Measurements on V2O5 (Pmmn) find a bulk modulus of 50 GPa. Calculations on α-V2O5 (Pmmn) with DFT (r2SCAN) yield an incompressibility of 66 GPa.
Calculations on AlC3SiZr5 (R3m) with SevenNet-l3i5 (machine-learned potential) yield an incompressibility of 144 GPa.
With PBE+D3, we obtain for Ca3SSe2 (P-6m2) an incompressibility of 53 GPa.
With rigid-ion Morse (force field), we obtain for Li8GeO6 (P63cm) an incompressibility of 106 GPa.